Formula; Space group; Case; Theory; Remark; Result
Li2ZrP2; P-3m1; -; OFR2; -; volume 16.7 Å³/atom
In2Al2NP3; Pmm2; -3% uniaxial strain along [010]; PBEsol; -; "energy relative to the unstrained cell 7.526 meV/atom; uniaxial stress, positive in tension -4.081 GPa"
L10 NiPd; P4/mmm; -; PBEsol; -; net moment 0.51 μB/atom
LiCdAs; P6_3mc; -; PBEsol; -; lowest optical phonon at the zone centre (negative if imaginary) 52.88 cm⁻¹
barium hexafluorostannate (BaSnF6); R-3m; +2% uniaxial strain along [11-20]; PBEsol; -; static permittivity 11.1
lithium tetraiodoaluminate (LiAlI4); I-4; -; PBEsol; -; bulk modulus 6 GPa
Hf3Ge3N8; R-3m; -3% biaxial strain in the (11-20) plane; PBEsol; -; volume 11.3 Å³/atom
Li2SnGeSe4; Cm; -; PBEsol; doubtful; hole mass (harmonic mean over directions) 0.442 m_e
BaPt4Cd; F-43m; -1% biaxial strain in the (001) plane; r2SCAN+SOC; -; "density of states within about 0.2 eV of the Fermi level 0.737 states/eV per atom; energy relative to the unstrained cell 2.155 meV/atom; mean in-plane stress, positive in tension -1.791 GPa"
Y2PtNi; P4/mmm; -; HSE12; -; computed band gap 0.00 eV
Ca2BiI; R-3m; -; optB88-vdW; -; bulk modulus 27 GPa
HgCd4Se2Te3; R3m; on the lattice of HgZn4Se2Te3; SevenNet-0 (machine-learned potential); without LO-TO splitting; top optical phonon 216 cm-1
Pd3Zn; Pm-3m; -; r2SCAN; -; lowest optical phonon at the zone centre (negative if imaginary) 133.0 cm⁻¹
AgGaSSe; I2_12_12_1; -; PBEsol; -; volume 22.5 Å³/atom
LaBi2O4Br; P4/mmm; +1.6% uniaxial strain along [100], other dimensions held; WC; -; "energy relative to the unstrained cell 2.243 meV/atom; uniaxial stress, positive in tension 2.479 GPa"
ZrTi2B2; I4/mmm; -; PBEsol; -; bulk modulus 175 GPa
ZnPbF6; R-3; +1% uniaxial strain along [1-100]; PBE0+SOC; without LO-TO splitting; top optical phonon 586 cm-1
In4GaAsSb4; R3m; at 3 GPa; r2SCAN; without LO-TO splitting; top optical phonon 225 cm-1
Ba5Sb4O15; P-3m1; -; r2SCAN+D3(BJ); -; energy of formation -2.34 eV/atom
InGa2PSb2; P3m1; -; PBEsol; -; volume 27.5 Å³/atom
body-centered cubic lithium metal; -; +1.2% uniaxial strain along [001]; PET-OMAD-S (machine-learned potential); -; "energy relative to the unstrained cell 0.032 meV/atom; uniaxial stress, positive in tension 0.019 GPa"
Sr4Y3Sc5O16; Pm; -; PBEsol; -; energy of formation -3.42 eV/atom
CaAl; Cmcm; on the lattice of SrAl; r2SCAN; -; "density of states within about 0.2 eV of the Fermi level 0.606 states/eV per atom; mean Fermi velocity 4.831 10⁵ m/s"
NiRh2Zn3; P4/mmm; on the lattice of NiAu2Zn3; PBEsol; -; phonon-limited resistivity at 300 K 10.5 μΩ cm
BaMnRhP2; I-4m2; -; HSE06; -; computed band gap 0.00 eV
Ge6SSe3Te2; Pmm2; -; SevenNet-0 (machine-learned potential); -; lowest optical phonon at the zone centre (negative if imaginary) -115.7 cm⁻¹
Sn2SiGeO8; I-4m2; -; LDA; -; "elastic constant C13 141.6 GPa; elastic constant C33 437.9 GPa; elastic constant C44 76.47 GPa; Poisson's ratio (Hill average) 0.329; longitudinal speed of sound in a polycrystal 7.244 km/s; transverse speed of sound in a polycrystal 3.658 km/s"
HfZrS3Te; Cm; -; r2SCAN+D3(BJ); -; lowest optical phonon at the zone centre (negative if imaginary) 64.70 cm⁻¹
Cu2Al; Fm-3m; -; vdW-DF3-opt2; -; "density of states within about 0.2 eV of the Fermi level 0.387 states/eV per atom; mean Fermi velocity 11.10 10⁵ m/s"
PbSnSSe; R3m; -; mBJ; -; computed band gap 0.45 eV
ScBi3Se6; R3m; -; r2SCAN+rVV10; -; computed smallest direct gap 0.971 eV
Ta2CrCo; Fm-3m; on the lattice of Ta2CrRu; r2SCAN; without LO-TO splitting; top optical phonon 254 cm-1